DFT results

We ran HISS on Pb2Fe2OS2F2 in I4/mmm (remark: doubtful) and found that its calculated band gap E$_g$ is 2.48 eV. When LaEu$_3$Po$_4$ in #221 is calculated with DFT (PBEsol), the V/N is 35.1 Å³/atom.